Simulation summary

r²SCAN gives the (100) Ga1 Nb1 O4 surface [I4̄m2, no. 119] (7.6 Å film) an E_vac − E_CBM of 4.09 eV.

TPSS predicts that Cd-site In in Cd1 Se2 Sn1 [P4/mmm, no. 123] (1 in 8) (remark: doubtful: it includes the strain energy of another functional's geometry) has a substitution energy E_sub of 0.01 eV.

SCAN predicts that the (112̄0) Ge1 Se1 Sn2 Te2 surface [P3m1, no. 156] (4.3 Å film) has an ionisation energy of 4.71 eV.

HSE06@PBE gives a nanosheet of Bi1 Ge1 Sb1 Te4 [P2₁/m, no. 11] (2 layers) an ionisation energy of 4.77 eV.

As measured, CuGaSe2 (I-42d) has an electron affinity of 4 eV. GGA-PBE gives the (110) chalcopyrite CuGaSe₂ surface [I4̄2d, no. 122] (4.0 Å film) an E_vac − E_CBM of 3.77 eV.

MACE-MPA-0+D3(BJ) (machine-learned potential) gives HfSSe [Cm] an atomic volume of 22.7 Å^3/atom.

PET-OMat-S (machine-learned potential) gives the neutral N vacancy in C1 Hf1 N1 Ti1 [R3m, no. 160] (28-atom cell, from the pure elements) a defect formation enthalpy ΔH_f of 3.04 eV.

PET-OMat-S (machine-learned potential) predicts that Ti-site Sc (site 1 of 3) in C2 Si1 Ti1 [P3m1, no. 156] (1 in 9) has a substitution energy E_sub of 1.00 eV.